Mg<sub>6</sub>Zn<sub>2</sub>TeSe<sub>2</sub>S<sub>5</sub> (P-4m2)
functional: r2SCAN
shear modulus: 22 GPa
Young's modulus: 59 GPa

coesite (silica)
functional: r2SCAN
shear modulus: 62 GPa
Young's modulus: 156 GPa
experiment: shear modulus 61.6 GPa (coesite, 298 K, Voigt-Reuss-Hill average), Young's modulus 157.06 GPa (coesite, 298 K, isotropic aggregate average from single-crystal elastic constants)

Sc2Hf4Al3 (P63/mcm)
functional: PBEsol
shear modulus: 53 GPa
Young's modulus: 136 GPa

ZrCo<sub>2</sub>Si<sub>2</sub> (I4/mmm)
functional: r2SCAN
shear modulus: 125 GPa
Young's modulus: 311 GPa

WC-type zirconium monotelluride
functional: r2SCAN
shear modulus: 58 GPa
Young's modulus: 147 GPa

Y<sub>2</sub>Zr<sub>2</sub>Cu<sub>2</sub>O (I4/mmm)
functional: r2SCAN
shear modulus: 50 GPa
Young's modulus: 130 GPa

Ba<sub>6</sub>Y<sub>2</sub>Ti<sub>4</sub>O<sub>17</sub> (P6<sub>3</sub>/mmc)
functional: r2SCAN
shear modulus: 56 GPa
Young's modulus: 144 GPa

Ta<sub>2</sub>Nb<sub>4</sub>SnC<sub>2</sub>P<sub>3</sub> (P-6m2)
functional: r2SCAN
shear modulus: 111 GPa
Young's modulus: 281 GPa